Computed values

Crystal; Symmetry; System; Theory; Remark; Result
rhombohedral SrPd2Al; R-3m, no. 166; Ca_Sr, 1 of 8 replaced; DFT (r2SCAN); -; density of states within about 0.4 eV of the Fermi energy 0.415 states/eV per atom
tetragonal Ga2Te5 (digallium pentatelluride); I4/m, no. 87; Cu_Te (4-fold site), 1 of 20 replaced; MACE-MPA-0 (machine-learned potential); -; ΔE_sub 0.50 eV
rhombohedral Ru5Co2; R-3m, no. 166; -; DFT (r2SCAN); -; calculated electronic band gap 0.00 eV
monoclinic Cr2Si2O7; C2/m, no. 12; neutral V_Si, 33-atom simulation cell; DFT (PBEsol); not the ground state; "total spin moment per cell 14 μ_B; largest local magnetic moment (spin contribution) 2.218 μ_B"
tetragonal Fe4Pd3Ni; I4/mmm, no. 139; -; DFT (PBEsol); -; net magnetic moment μ 1.63 Bohr magnetons per atom
BaSO4; Pnma; (001) surface, 3.6 Å film; DFT (LDA); doubtful: it includes the strain energy of another functional's geometry; γ_surf 0.60 J/m2
orthorhombic PbSn2HgTe4; Pmmm, no. 47; Au_Sn, 1 of 8 replaced; OFR2; doubtful: it includes the strain energy of another functional's geometry; ΔE_sub 0.94 eV
Ti4O5; I4/m; Sb substituting for Ti, 1 in 16; DFT (r2SCAN); -; density of states within about 0.4 eV of the Fermi energy 0.422 states/eV per atom
tetragonal LaZrAs; P4/nmm, no. 129; -; mBEEF; doubtful: it includes the strain energy of another functional's geometry; formation energy -1.06 eV atom⁻¹
tetragonal CuGeP2(110) surface; I-42d, no. 122; 7.5 Å thin film; DFT (r2SCAN); -; vacuum work function 5.11 eV
hexagonal SrCo3Ge2; P6/mmm, no. 191; As_Ge, 1 of 12 replaced; hybrid DFT (HSE06); doubtful: it includes the strain energy of another functional's geometry; ΔE_sub -0.77 eV
Ge4Si3; Cm; C substituting for Ge (site 6 of 8), 1 in 24; r²SCAN+rVV10; doubtful: the cell isn't fully relaxed; ΔE_sub 1.77 eV